| Crystal | System | Functional | Remark | Result |
|---|---|---|---|---|
| reaction Ti(N(CH3)2)4* → Ti(CH3NCH2)(N(CH3)2)3* + H* on Si-terminated C54-TiSi2(111) | - | RPBE//rev-vdW-DF2 | the barrier may be too low, as DFT didn't follow the whole path; the reactant is unbound in this method, so this means little | activation barrier from the adsorbed reactant 1.37 eV |
| the reaction SiFI* → SiF* + I* on Ni/Si-terminated NiSi(010) (axes b < a < c) | - | r²SCAN+rVV10//rev-vdW-DF2 | the same calculation in rev-vdW-DF2 missed its lab check | activation barrier from the adsorbed reactant 0.32 eV |
| the reaction Ni(cyclo[C(CHCH3)CHCHCHCH])(EtCp)* → Ni(EtCp)* + cyclo[C(CHCH3)CHCHCHCH]* on Si-terminated NiSi2(111) | - | r²SCAN+rVV10//rev-vdW-DF2 | the same calculation in rev-vdW-DF2 missed its lab check | activation barrier from the adsorbed reactant 0.04 eV |
| COOH(a) → CO(a) + OH(a) on the tungsten (110) surface | - | r²SCAN+rVV10//rev-vdW-DF2 | the same calculation in rev-vdW-DF2 missed its lab check | activation barrier from the adsorbed reactant 0.43 eV |
| CCC(C)O(a) → CCO(a) + C2(a) on the ruthenium (10-11) surface | - | RPBE//rev-vdW-DF2 | - | activation barrier from the adsorbed reactant 0.64 eV |
| *Al(CH3CH(CH2)CH3)2Cl → *Al(CH3CH(CH2)CH3)2 + *Cl over θ-CuAl2(001) (Al-terminated) | - | r²SCAN+rVV10//rev-vdW-DF2 | the same calculation in rev-vdW-DF2 missed its lab check | activation barrier from the adsorbed reactant 0.47 eV; energy of the transition state relative to the gas-phase reactant -1.21 eV |
| conversion of the ring species cyclo[CCHCHCHCH]* to cyclo[CCCHCHCH]* with release of H* onto Mo(111) | - | r²SCAN+rVV10//rev-vdW-DF2 | the same calculation in rev-vdW-DF2 missed its lab check | activation barrier from the adsorbed reactant 0.35 eV |
| reaction hfac* → CHC(CF3)O* + CF3CO* on Ir(111) | hfac: hexafluoroacetylacetonate | r²SCAN+rVV10//rev-vdW-DF2 | the same calculation in rev-vdW-DF2 missed its lab check | activation barrier from the adsorbed reactant 0.55 eV |
| decomposition of chemisorbed or physisorbed HCN to surface-bound CN and H on Co/Si-terminated CoSi2(110) | - | RPBE//rev-vdW-DF2 | - | activation barrier from the adsorbed reactant 0.96 eV; energy of the transition state relative to the gas-phase reactant 0.18 eV |
| formation of MoO* and O* from MoO2* on the Mo/N-terminated β-Mo2N(001) slab | - | r²SCAN+rVV10//rev-vdW-DF2 | the same calculation in rev-vdW-DF2 missed its lab check | activation barrier from the adsorbed reactant 1.99 eV |
| reaction Hf(N(CH3)2)2(NH)* → Hf(HN(CH3)2)(N(CH3)2)N* on Hf/N-terminated HfN(100) | - | rev-vdW-DF2 | this method missed its lab check; the program warned about an electronic state | activation barrier from the adsorbed reactant 1.86 eV |
| the reaction OH* → H* + O* on Si-terminated Mo5Si3(110) | - | RPBE//rev-vdW-DF2 | - | activation barrier from the adsorbed reactant 1.09 eV |
| the reaction SiHF3* → SiHF2* + F* on Ni-terminated δ-Ni2Si(100) (axes b < a < c) | - | optB88-vdW//rev-vdW-DF2 | the same calculation in rev-vdW-DF2 missed its lab check; it probably has a faster way to split | activation barrier from the adsorbed reactant 0.80 eV; energy of the transition state relative to the gas-phase reactant -0.19 eV |
| reaction Rh(C2H4)2(Cp)* → Rh(cyclo[CCHCHCHCH])(C2H4)2* + H* on Rh(111) precovered with 3.8 NH per nm² | periodic surface cell of 1.57 square nanometres | rev-vdW-DF2 | this method missed its lab check on clean surfaces' barriers | activation barrier from the adsorbed reactant 0.58 eV; energy of the transition state less that on the clean surface, both relative to the gas 0.50 eV |
| NH2(a) → NH(a) + H(a) on Si-terminated t-MoSi2(112) predosed to a coverage of 9.7 N atoms/nm² | periodic surface cell of 1.24 square nanometres | rev-vdW-DF2 | this method missed its lab check on clean surfaces' barriers; the surface itself rearranges; the layer has a lower arrangement that the search missed; the barrier may be too high, as the path starts above the reactants' lowest state; may include a further rebuilding of the surface; the barrier may be too low, as DFT didn't follow the whole path | activation barrier from the adsorbed reactant 1.97 eV |
| the reaction Ru(chd)(CO)* → Ru(chd)* + CO* on Ru/Si-terminated CsCl-type RuSi(110) | chd: 1,3-cyclohexadiene | optB88-vdW//rev-vdW-DF2 | the same calculation in rev-vdW-DF2 missed its lab check | activation barrier from the adsorbed reactant 0.58 eV |
| decomposition of surface-bound CH2C(N)CH2O to surface-bound CH2C(CH2)N and oxygen adatom on Cu(111) | - | rev-vdW-DF2 | this method missed its lab check | activation barrier from the adsorbed reactant 1.14 eV |
| the reaction Co(CH3C(O)CHC(CH2)O)(acac)* → Co(acac)* + CH3C(O)CHC(CH2)O* on Co/Si-terminated CoSi(100) | acac: acetylacetonate | RPBE//rev-vdW-DF2 | DFT didn't follow the whole path | activation barrier from the adsorbed reactant 0.82 eV |
| surface reaction AlH(CH3)Br* → AlH(CH3)* + Br* on the Al-terminated γ-TiAl(110) surface | - | r²SCAN+rVV10//rev-vdW-DF2 | the same calculation in rev-vdW-DF2 missed its lab check; the slab's lower magnetic state isn't used | activation barrier from the adsorbed reactant 0.18 eV; energy of the transition state relative to the gas-phase reactant -1.85 eV |
| surface reaction NO_ads → N_ads + O_ads on the Si termination of PtSi(011) (cell parameters b < a < c) | - | rev-vdW-DF2 | this method missed its lab check | activation barrier from the adsorbed reactant 0.44 eV |
| fragmentation of surface-bound AlCp(N(CH3)2)2 into Al(N(CH3)2)2 and cyclopentadienyl adsorbates on the aluminum/cobalt-terminated (110) facet of CoAl | - | optB88-vdW//rev-vdW-DF2 | the same calculation in rev-vdW-DF2 missed its lab check; the program warned about an electronic state | activation barrier from the adsorbed reactant 0.45 eV |
| the reaction SiBrN(CH3)2* → SiN(CH3)2* + Br* on Si-terminated TiSi(210) (axes b < c < a) | - | rev-vdW-DF2 | this method missed its lab check | activation barrier from the adsorbed reactant 0.04 eV |
| decomposition of surface-bound CH2CO to surface-bound CHCO and hydrogen adatom on Co(0001) | - | r²SCAN+rVV10//rev-vdW-DF2 | the same calculation in rev-vdW-DF2 missed its lab check | activation barrier from the adsorbed reactant 0.31 eV; energy of the transition state relative to the gas-phase reactant -1.15 eV |
| the reaction CH2NH2* → CH2NH* + H* on Si-terminated tetragonal WSi2(112) | - | r²SCAN+rVV10//rev-vdW-DF2 | the same calculation in rev-vdW-DF2 missed its lab check | activation barrier from the adsorbed reactant 1.09 eV |